Within PBEsol, BaSrAlNbO₆ (space group F4̄3m) (remark: doubtful: the cell and its end members may not have kept one structure) is found to have an energy of mixing from Sr2AlNbO6 and Ba2AlNbO6 in the Fm-3m structure of 6.528 meV/atom.